Computed values

## MoGe [#198], on the lattice of RuGe
PBE results
remark: without LO-TO splitting
top zone-centre optical mode: 329 1/cm